| crystal | symmetry | case | method | remark | result |
|---|---|---|---|---|---|
| orthorhombic EuBe8As2P4 | Immm | - | r2SCAN+rVV10 | - | bulk modulus K 86 GPa |
| trigonal Zr11Al7 | P-31m | - | a learned potential, on a structure that the potential relaxed and DFT didn't | - | volume after relaxation with a machine-learning interatomic potential instead of DFT 19.91 A^3/atom; formation energy from a machine-learning potential on its own relaxed structure without DFT relaxation -0.398 eV atom⁻¹; ΔE_MLIP vs. competing phases (MLIP-relaxed, not DFT-relaxed) 42 meV atom⁻¹ |
| YNiO3 | Pbcm | - | r²SCAN | the magnetic order is undecided | net magnetization 0.00 μB per atom |
| Bi2MgO6 | P42/mnm | temperature: 300, grain: 50 | r²SCAN | - | c-axis lattice thermal conductivity at room temperature from the Boltzmann transport equation with r2SCAN 13.46 W/(m K); r2SCAN lattice thermal conductivity for 50 nm grains normalized to the bulk value at room temperature 43 % |